| Formula | System | Theory | Remark | Result |
|---|---|---|---|---|
| bond scission of adsorbed HCN that gives CH* and N* on ruthenium (10-15) | - | optB88-vdW//rev-vdW-DF2 | not checked against measurements | ΔE of reaction with adsorbates at infinite separation -0.40 eV |
| bare Mo(110) slab | reaction MoO2Br2 → MoOBr2* + O*, cell footprint 1.12 nm² | rev-vdW-DF2//r2SCAN+rVV10 | not checked against measurements | E(adsorbed products) − E(separated reactants) -5.46 eV |